First-principles data

Calculations on the In28Ga3BO48(11-1) surface [P-1] with r2SCAN meta-GGA yield a surface energy σ of 1.01 J m-2. With r2SCAN meta-GGA, we obtain for the (101) surface of alpha-MgH2 [P42/mnm] a surface energy σ of 0.68 J m-2. With r2SCAN meta-GGA, we obtain for the UMoC2(102) surface [Pnma] a surface energy σ of 2.40 J m-2. Calculations on the Y3Ni2Ga9(130) surface [Immm] (no spin) with r2SCAN meta-GGA yield a surface energy σ of 1.15 J m-2. Calculations on the (01-13) surface of ZrNb2Fe9 [P3m1] with r2SCAN meta-GGA yield a surface energy σ of 2.52 J m-2. Calculations on the RuAuSb6(010) surface [C2/m] with r2SCAN+rVV10 yield a surface energy σ of 0.78 J m-2. Calculations on the ZrNbO4(010) surface [C2/m] with r2SCAN meta-GGA yield a surface energy σ of 0.84 J m-2. Calculations on the Ti6InBi(321) surface [Pm-3] with r2SCAN meta-GGA yield a surface energy σ of 1.67 J m-2. Calculations on the (110) surface of RuBe7Ge8As16 [P1] with r2SCAN meta-GGA yield a surface energy σ of 0.82 J m-2. Calculations on the (210) surface of LuNiGa [Pnma] (no spin) with r2SCAN meta-GGA yield a surface energy σ of 1.50 J m-2. With r2SCAN meta-GGA, we obtain for the Co4Ni(231) surface [I4/m] a surface energy σ of 2.56 J m-2. With r2SCAN meta-GGA, we obtain for the HfNiAu(112) surface [Pnma] (no spin) a surface energy σ of 1.77 J m-2. With r2SCAN meta-GGA, we obtain for the Hf3InN(010) surface [Cmcm] a surface energy σ of 1.83 J m-2. With r2SCAN+U, we obtain for the SrMgFe2Ti2(PO4)6(11-26) surface [R3] (remark: perhaps lowered by a distortion) a surface energy σ of 0.74 J m-2. With r2SCAN meta-GGA, we obtain for the ordered In0.5Al0.5N(110) surface [Pmc2_1] a surface energy σ of 1.73 J m-2. Calculations on the SrCa7Mg4O12(02-21) surface [P3m1] with r2SCAN meta-GGA yield a surface energy σ of 1.16 J m-2.